A two-dimensional crystal of MoSe2 (molybdenum(IV) selenide) (bilayer, 180° twist, Se on top of Mo) was studied in vdW-DF, where its IP equals 5.28 eV.
Within PBEsol, orthorhombic TaNbCS (space group Imm2) (remark: doubtful: it includes the strain energy of another functional's geometry) is found to have a formation energy per atom of -0.82 eV per atom.
Within r2SCAN+SOC, hexagonal intermetallic ThZn2 (space group P6/mmm) is found to have a computed E_gap of 0.00 eV.
Within PET-OMAD-S (machine-learned potential), orthorhombic Li3PSe2S2 (space group Fmm2) (SL with (m, n) = (1, 1)) is found to have a volume of 20.7 Å³/atom.